Within PBEsol, orthorhombic Mn₂Fe₃Ga₃ [Pmmm, No. 47] is found to have a current-weighted electron mean free path at 300 K of 10 nm and a current spin polarization (majority spin positive) of 75 %.